First-principles data

Within r2SCAN+U, FeF3 (C2221) is found to have a net magnetic moment μ of 0.00 Bohr magnetons per atom. Within r2SCAN+rVV10, Na2HfS3 (C2/m) is found to have a net magnetic moment μ of 0.00 Bohr magnetons per atom.